Simulation summary

At the r2SCAN with HSE06 band edges level, the Mo interstitial (Moᵢ) in tetragonal perovskite lead(II) titanate (remark: further charges may be stable) shows an ε(5+/6+) − E_v of 0.80 eV, an E_c − ε(5+/6+) of 2.26 eV, an ε(4+/5+) − E_v of 0.89 eV, an E_c − ε(4+/5+) of 2.17 eV, an ε(2+/4+) − E_v of 1.74 eV and an E_c − ε(2+/4+) of 1.32 eV.
According to HSE06, an In self-interstitial (Inᵢ) in ScInO₃ (R3̄, no. 148) has an ε(+/3+) − E_v of 4.06 eV and an E_c − ε(+/3+) of 0.82 eV.